Calculated properties

Zr3InN (space group Cmcm), dilute Ru solute by r2SCAN => Ru solution enthalpy -0.38 eV, Ru dissolution enthalpy under solute-saturated conditions 1.04 eV, relaxation volume of the Ru solute -8.5 Å3
Ti3GaN2 (space group No. 194), dilute Ru solute by r2SCAN => Ru solution enthalpy 0.09 eV, Ru dissolution enthalpy under solute-saturated conditions 1.18 eV, relaxation volume of the Ru solute -1.2 Å3
tetragonal WSi2, dilute Ru solute by r2SCAN => Ru solution enthalpy -0.52 eV, Ru dissolution enthalpy under solute-saturated conditions 1.18 eV, relaxation volume of the Ru solute -1.7 Å3
TaV2C2 (space group R-3m), dilute Ru solute by r2SCAN => Ru solution enthalpy 1.09 eV, Ru dissolution enthalpy under solute-saturated conditions 1.56 eV, relaxation volume of the Ru solute 0.3 Å3
Zr8N5 (space group No. 115), dilute Ru solute by r2SCAN => Ru solution enthalpy 1.46 eV, Ru dissolution enthalpy under solute-saturated conditions 2.66 eV, relaxation volume of the Ru solute -6.9 Å3
monoclinic Nb6C5, dilute Ru solute by r2SCAN => Ru solution enthalpy 1.51 eV, Ru dissolution enthalpy under solute-saturated conditions 1.51 eV, relaxation volume of the Ru solute -1.5 Å3
Ir4Fe5 (space group No. 139), dilute Ru solute by r2SCAN => Ru solution enthalpy 0.10 eV, Ru dissolution enthalpy under solute-saturated conditions 0.10 eV, relaxation volume of the Ru solute 1.8 Å3
ScHf4N4 (space group I4/m), dilute Ru solute by r2SCAN => Ru solution enthalpy 1.80 eV, Ru dissolution enthalpy under solute-saturated conditions 3.16 eV, relaxation volume of the Ru solute -4.6 Å3
Ti4N (space group No. 65), dilute Ru solute by r2SCAN => Ru solution enthalpy 0.16 eV, Ru dissolution enthalpy under solute-saturated conditions 1.90 eV, relaxation volume of the Ru solute -5.2 Å3